First-principles data

At the r2SCAN, static, by perturbation theory level, orthorhombic RbGeSbO5 in Pna2_1 shows a maximum static nonlinear optical coefficient d over all directions for parallel polarisations of 0.24 pm/V and a d_powder(ω = 0) of 0.14 pm/V.